compound  symmetry  theory  result  experimental value
Cs₁₂Ag₅CuGeTa₅Te₅S₁₉  P1  DFT-HSE06  calculated E_gap 1.2 eV  -
GeSe (germanium selenide)  R-3m  r²SCAN+D4  E_form -0.2 eV per atom  GeSe (Pnma): formation enthalpy -50.3 kJ/mol (298.15 K)